Compound; Space group; Functional; min ω_opt(Γ) (r2SCAN, < 0 if imaginary) [1/cm]; r2SCAN maximum zone-center phonon frequency without the nonanalytic correction [1/cm]; ω_min at cell-doubling q-points (r2SCAN, negative if imaginary) [1/cm]; Wavenumber of the largest imaginary mode at the r²SCAN level (written as negative, 0 if absent) [1/cm]; Maximum phonon wavenumber at the r2SCAN level [1/cm]
LaThNi4; P4/nmm, #129; r2SCAN, harmonic; 39; 231; -49; -49; 234